SrAmHfTiO6 [F-43m, No. 216]; r2SCAN+U; ε_2^inter(0.5 eV): 4.9; ε_2^inter(0.75 eV): 4.4; ε_2^inter(1 eV): 6.0; ε_2^inter(1.25 eV): 4.2; ε_2^inter(1.5 eV): 1.3; ε_2^inter(2 eV): 0.05